| compound | symmetry | theory | result |
|---|---|---|---|
| Sc2RhAl3 | R-3m, #166 | r²SCAN | aluminum electric field gradient (Vzz) -1.51 ×10²¹ V/m²; asymmetry parameter η of the Al EFG tensor 0.10; magnitude of CQ(Al) 5.34 MHz; highest-frequency Al NQR line 1.60 MHz |
| Zr2V3Si | P63/mmc | r²SCAN | net magnetization 0.18 μ_B/atom |
| YBiCr2O6 | R3, #146 | r2SCAN+U | Bader volume averaged over Y sites 12.7 Å³; Bader volume averaged over Bi sites 16.4 Å³; Bader volume averaged over Cr sites 7.5 Å³; Bader volume averaged over O sites 11.8 Å³ |
| CsYGeSe3 | P21/m, #11 | r2SCAN+rVV10 shifted to the HSE06 gap | refractive index n for 589 nm light polarised at 21° to the c axis 2.52; refractive index for 589 nm light polarised at an angle of 44° to the a-axis 2.62; nb(589 nm) 3.73 |